* LaCu7O12 (Im-3, No. 204): SOGGA11 density of states within about 0.4 eV of the Fermi energy 0.466 states/eV per atom
* YTiGe (I4/mmm, No. 139): PBEsol density of states within about 0.4 eV of the Fermi energy 1.071 states/eV per atom, spin polarisation in the vicinity of the Fermi level -5.49 %, maximum site-projected spin moment 0.706 μB